Calculated properties

Formula; Symmetry; Case; Theory; Remark; Result
GeO4Ti; P-42_1m; (110) face; r2SCAN+rVV10; -; ionization energy 8.01 eV
Pt5PbSi; P4/mmm; (001) surface; RPBE; -; adsorption energy of whole H2O in RPBE -0.13 eV
Ag16Hg8CoSn7Se8S24; Cm; -; r2SCAN+rVV10; the magnetic order is undecided; magnetic moment 0.05 μB per atom
As31Be8BiCd8Si16; P1; -; r2SCAN, without spin-orbit coupling, over all directions; -; electron effective mass 0.40 electron masses
AlGe7Ti4; I-4m2; -; DFT-r2SCAN; -; formation energy -0.45 eV per atom
TaON; C2/m; interstitial Ni; the study of a defect (r2SCAN, against HSE06's band edges); -; "defect's formation energy in mid-gap, under the growth that favours it 0.52 eV; interstitial's formation energy in mid-gap, from its element 0.52 eV"
BaPdBi; P-6m2; (11-22) surface; DFT-r2SCAN; -; surface energy 0.57 J/m²
AgZnGaTe3; I-42d; -; DFT-r2SCAN; -; "shear modulus 20 GPa; Young's modulus 53 GPa"